First-principles data

| Formula | Space group | Case | Method | Remark | Result |
|---|---|---|---|---|---|
| OH-terminated amorphous SiO2 (4.1 OH nm⁻²) | - | reaction [CHO2]* + MoO2Cl2 → Cl* + [CHO2]MoO2Cl at a full inhibitor layer of HCOOH (bound by HCOOH + OH* → CHO2* + H2O; 4.1 per nm²), less one molecule per cell,, in-plane cell area 1.45 nm², pressure of the gas 10 Pa | transition-state theory on HSE06-D3(BJ)//r2SCAN+rVV10 | not checked against measurements; one patch of a glass that a learned potential made; the slab has a lower form; with estimated vibrations | log10 of the rate constant of the reaction from the adsorbed state in s⁻¹ (400 °C) -1.1 |
| In-Ga-Zn oxide (amorphous, 3:1:2 metal atomic ratio) | - | O atom (bonded to 1 In and 3 Zn; 3.01 Å from the defect) at an O vacancy holding one H (charge +1; as H on metal; the missing O was bonded to 3 In; nearest metals In at 2.0 Å, In at 2.3 Å, In at 2.5 Å, Zn at 3.6 Å and In at 3.7 Å) | r2SCAN | such values missed their lab check; a learned potential made the glass; the sign means little, as η is near 1 | quadrupole coupling C_Q of ¹⁷O -1.79 MHz; field-gradient asymmetry η 0.91 |
| wurtzite ZnO | P63mc | B on Zn's site, charge +1, no free-carrier scattering, 1e20 defects/cm³ | PBEsol (partly with r2SCAN force constants) + T-matrix and Boltzmann transport | the same calculation in r2SCAN missed its lab check on dopants that give free carriers; the defect's scattering is probably a little low | lattice thermal conductivity at 300 K (perpendicular to c) 33.4 W/(m K); lattice thermal conductivity at 300 K (along c) 37.1 W/(m K) |
| beta-Si3N4 | P63/m | Pt on Si's site, net spin 1 μB at charge +1 and 0 μB at charge 0 | r2SCAN | such values missed their lab check | emission width at 0 K (electron capture at charge +1) 0.47 eV |
| aqueous conversion of [CeF(H2O)7]²⁺ (distorted dodecahedral, doublet) to [CeF(H2O)6]²⁺ (pentagonal bipyramidal, doublet) | - | H₂O(l) used to balance the equation | PBE0-D3(BJ)/SMD//B3LYP-D4 with no outer waters | not checked against measurements | standard Gibbs energy change at 25 °C 2.1 kJ/mol |
| S⁻ production by DEA to gas-phase S3 with S2 as the neutral fragment | - | parent molecule: trisulfur | r2SCAN-D4//ωB97X-D3(BJ) | not checked against measurements | thermochemical threshold energy at 0 K 0.53 eV |
| dissociation of SiH2N(C(CH3)(NCH(CH3)2))(CH(CH3)2)* into iPr-amd* and SiH2* on the Cu(111) surface | - | iPr-amd: N,N'-diisopropylacetamidinate | rev-vdW-DF2 | this method missed its lab check | activation barrier from the adsorbed reactant 0.77 eV |
| In-Ga-Zn oxide (amorphous, 2:1:3 metal atomic ratio) | - | O atom (bonded to 1 In, 1 Ga and 1 Zn; 3.20 Å from the defect) at interstitial H (charge +1; as a hydroxyl; nearest metals Zn at 2.3 Å, Zn at 2.4 Å, Ga at 2.5 Å, In at 2.9 Å and In at 2.9 Å) | HSE06 on r2SCAN geometries | such values missed their lab check; a learned potential made the glass | quadrupole coupling C_Q of ¹⁷O 5.91 MHz |